Crystal & Space group & Case & experiment & Functional & Remark & Result \\
\hline
tetragonal Zn5NbHf4 (101) & P4/mmm, No. 123 & thickness t = 9.8 Å & - & r²SCAN & - & surface energy σ 2.1 J m-2 \\
cubic MoO2 (molybdenum(IV) oxide) & Fm-3m, No. 225 & F_O center, 1 in every 32 substituted & - & PBEsol+DMFT & - & maximum dynamically screened moment of a d shell in the paramagnetic state 1.830 μB; max. instantaneous d moment 2.167 μB \\
HfTi4S10 & P-3m1 & neutral S vacancy (site 2 of 5), 60-atom cell & - & HISS & - & calculated largest energy gap near the Fermi level 0.684 eV; calculated energy separation between the highest filled and lowest empty states 0.133 eV \\
orthorhombic HBiSe2O6 & Cmc2_1, No. 36 & neutral Va_O center (site 3 of 4), 60-atom cell, μi = μi(pure element) & - & r²SCAN+D3(BJ) & doubtful: it includes the strain energy of another functional's geometry & formation energy E_f 2.6 eV \\
monoclinic Cd6Mg2S3Se5 & Cm, No. 8 & neutral Se_S center (site 3 of 3), 32-atom cell, μi = μi(pure element) & - & GGA-PBEsol & - & formation energy E_f 0.2 eV \\
magnesium metasilicate post-perovskite & Cmcm, No. 63 & Cr_Mg center, 1 in every 12 substituted & undoped MgSiO3 (enstatite, Pbca): band gap = 8.8 eV (300 K, normal-incidence specular reflectance) & DD-r²SCANH & - & calculated largest energy gap near the Fermi level 6.248 eV; calculated energy separation between the highest filled and lowest empty states 6.248 eV; net spin magnetic moment per cell 4 μB; largest local spin magnetic moment μ_spin 3.374 μB \\
trigonal Zr6C2N & P-31m, No. 162 & Hf_Zr center, 1 in every 18 substituted & - & HSE & doubtful: the cells may differ in a second way, such as a distortion that only some of them made, so their differences needn't come from the stated change & average DOS within approximately ±0.4 eV of the Fermi level 0.519 states/eV per atom \\
monoclinic Zn2Hg2CdTe5 & Cm, No. 8 & neutral Va_Te center (site 4 of 5), 30-atom cell, μi = μi(pure element) & - & GGA-PBEsol & - & formation energy E_f 1.8 eV \\
monoclinic Cr2Tl4F2I3Cl3 & C2, No. 5 & - & - & r²SCAN & - & ΔEf -1.4 eV atom⁻¹ \\
tetragonal Ni4Pt5 (110) & I4/mmm, No. 139 & thickness t = 17.0 Å & - & r²SCAN & - & net magnetic moment μ 0.6 μB per atom \\
tetragonal ZnCoHf4 & P4/mmm, No. 123 & - & - & GGA-PBEsol & - & average DOS within approximately ±0.4 eV of the Fermi level 0.733 states/eV per atom; DOS spin polarization near EF -5.79 %; GH 57.60 GPa; VRH Young's modulus 150.7 GPa; C11 220.3 GPa; C12 87.40 GPa \\
TaNb2C2 & R-3m & (11-20) surface, 9.4 Å film & - & vdW-DF3-opt1 & doubtful: it includes the strain energy of another functional's geometry & surface energy σ 3.5 J m-2 \\